DFT results

Compound  System  Functional  Remark  Change in electron barrier height on polarisation reversal (pointing away from the electrode minus towards it) [eV]
shorted SrRuO₃(001)/BaTiO₃(001)/SrRuO₃(001) MFM stack (tetragonal P4mm ferroelectric, SrO electrode termination)  17 cation planes thick, ending in TiO2, cubic perovskite SrRuO3 strained to fit the film, abrupt single-domain model  TASK on r2SCAN+rVV10 geometries  the same calculation in r2SCAN+rVV10 missed its lab check; includes any change in the interface's bonding  0.80
a shorted capacitor of wurtzite Al0.67Sc0.33N (0001) between Pt(111) electrodes  8 cation planes thick, ordered alloy with zigzag chains of the rarer cation, fcc Pt strained to fit the film, abrupt single-domain model, with Si in place of all the outermost cations at its top interface, at the top electrode  spin-polarized r2SCAN+rVV10 on geometries relaxed without spin  the same calculation in r2SCAN+rVV10 missed its lab check; an electrode reconstructed; includes any change in the interface's bonding  -0.70